Computed values

1. InGaZnO$_4$ with an amorphous structure, O atom (bonded to 3 In and 1 Ga; 2.25 Å from the defect) at an O vacancy holding two H (charge +2; as one H on metal and a hydroxyl; the missing O was bonded to 2 Ga and 1 Zn; nearest metals Ga at 2.0 Å, Zn at 2.1 Å, Ga at 2.5 Å, Ga at 3.1 Å and In at 3.4 Å): LAK on r²SCAN geometries (remark: such values missed their lab check; a learned potential made the glass) quadrupole coupling C_Q of ¹⁷O 1.20 MHz